Computed values

At the rev-vdW-DF2 level, Hf(HBr)(NH2)Br on Hf/N-terminated HfN(100) (remark: this method missed its lab check; the program warned about an electronic state) shows a reaction energy to form it from solid hafnium and gaseous HBr, NH3 and H2 of -3.85 eV. According to DD-PBE0, O interstitial in amorphous Ga-Zn-O (Ga:Zn = 1:5) (at a site where it rests at charge 0 as a peroxide ion, with O bonded to Ga at 1.93 Å, Zn at 2.03 Å, Zn at 2.18 Å, and O bonded to Zn at 2.07 Å, Ga at 2.25 Å, Fermi level at the conduction band minimum, against ½O2) (remark: a learned potential made the glass; not checked against measurements, and a related check on crystals missed; one site in one model) has a formation energy in charge state 0 of 1.13 eV and a formation energy in charge state -2 of -2.24 eV. At the r²SCAN level, a monovacancy in Mo (molybdenum) (space group #229) (in a larger cell of 250 sites) (remark: this method missed its lab check on diffusion in compounds, but not in pure metals) shows a formation energy E_f of 3.08 eV. According to HSE06 (relaxed in HSE06), interstitial O in amorphous In-Ga-Zn oxide (In:Ga:Zn = 1:3:2) (at a site where it rests at charge 0 as a peroxide ion, with O bonded to Ga at 1.88 Å, Zn at 2.08 Å, and O bonded to Ga at 1.84 Å, Fermi level at the conduction band minimum, against ½O2) (remark: a learned potential made the glass; not checked against measurements, and a related check on crystals missed; one site in one model) has a formation energy in charge state 0 of 1.25 eV, a formation energy in charge state -1 of 0.15 eV and a formation energy in charge state -2 of -1.40 eV. At the r2SCAN+rVV10//rev-vdW-DF2 level, CH3CH2C(O)CHCHCHCH adsorbed on the Ru (0001) facet (remark: the same calculation in rev-vdW-DF2 missed its lab check) shows an E_form (ref. CH4(g), H2O(g), H2(g)) of 5.25 eV. According to rev-vdW-DF2, adsorbed cyclo-CCCHCHCHCH on the (211) surface of iridium (remark: this method missed its lab check) has a formation energy ΔEf with respect to gaseous CH4 and H2 of 5.37 eV. According to rev-vdW-DF2, atomic H adsorbed on Si-terminated C54-TiSi2(111) precovered with 10.3 Cl per nm² (1.36 nm² cell) (remark: this method missed its lab check on clean surfaces; the surface itself rearranges; the layer rearranges into a lower form than its reference; an adsorbed state may be short-lived; the layer has a lower arrangement that the search missed; may include a further rebuilding of the surface) has an E_f [reference species: H2(g)] of -0.26 eV and a weakening of adsorption relative to the clean surface (positive if weaker) of 0.00 eV. According to HSE06, substitutional C on the Si site near the SiO2/4H-SiC(1-100) interface (2.0 Å into the 4H-SiC from interface 1, at a site bonded to 4 C, Fermi level at the VBM of 4H-SiC, against graphite and Si) (remark: one site in one model; not checked against measurements) has a defect formation energy in charge state +1 of 3.99 eV, a defect formation energy in charge state 0 of 4.44 eV, a defect formation energy in charge state -1 of 7.52 eV and a defect formation energy in charge state -2 of 11.03 eV. At the HSE06 level, nitrogen vacancy near the Si3N4/Si(111) interface (3.6 Å into the amorphous Si3N4 from interface 2, at a site bonded to 3 Si, Fermi level at the VBM of Si, against N2 molecules) (remark: one site in one model; includes a wider rearrangement of the stack; its rebonding leaves an atom further out short of a bond; not converged with the cell's size; not checked against measurements) shows a defect formation energy in charge state +1 of 1.29 eV. According to RPBE//rev-vdW-DF2, Si2 adsorbate on IrSi(011) with Si termination, indexed with axes b < a < c (remark: the same calculation in rev-vdW-DF2 missed its lab check) has a formation energy ΔEf with respect to gaseous SiH4 and H2 of -0.65 eV. According to r2SCAN+rVV10//rev-vdW-DF2, dmap adsorbed on Cu(111) (dmap: 1-dimethylamino-2-propoxide) (remark: the same calculation in rev-vdW-DF2 missed its lab check) has a formation energy relative to CH4(g), H2O(g), NH3(g) and H2(g) of 3.73 eV. According to DD-PBE0, F on O's site in amorphous In-Zn oxide (In:Zn = 1:1) (at an O site originally bonded to Zn at 1.95 Å, In at 2.07 Å, Zn at 2.08 Å, In at 2.14 Å, Fermi level at the conduction band minimum, against ½F2 and ½O2) (remark: a learned potential made the glass; not checked against measurements; one site in one model; the ion has left its site, so it's more like an interstitial near a neutral vacancy) has a formation energy in charge state -1 of 1.33 eV. At the RPBE//rev-vdW-DF2 level, MoF adsorbed on Si-terminated hexagonal MoSi2(10-11) (remark: the same calculation in rev-vdW-DF2 missed its lab check) shows a formation energy referenced to solid Mo and gas-phase HF and H2 of -0.80 eV. According to DD-PBE0, self-trapped holes (a peroxide at charge +2) in amorphous In-Ga-Zn oxide (In:Ga:Zn = 5:1:3) (on atoms within a few Å of an O site at the top of the valence band, originally bonded to Zn at 1.98 Å, Ga at 1.99 Å, Zn at 2.16 Å, In at 2.16 Å, Fermi level at the conduction band minimum, against the perfect film) (remark: a learned potential made the glass; not checked against measurements, and a related check on crystals missed; a single hole may be bound too weakly; one site in one model) has a formation energy in charge state +1 of 2.00 eV. At the DD-PBE0 level, the O-site N dopant in amorphous InGaZnO (In/Ga/Zn = 1/2/1) (at an O site originally bonded to Ga at 1.82 Å, Ga at 1.85 Å, Ga at 2.09 Å, Fermi level at the conduction band minimum, against ½N2 and ½O2) (remark: a learned potential made the glass; not checked against measurements, and a related check on crystals missed; one site in one model; includes a lasting rearrangement of the glass) shows a formation energy in charge state +1 of 5.05 eV. According to RPBE//rev-vdW-DF2, CH3C(CH3)NCHCH/NiSi2(111) (Si-terminated) (remark: the same calculation in rev-vdW-DF2 missed its lab check) has an E_form (ref. CH4(g), NH3(g), H2(g)) of 6.98 eV.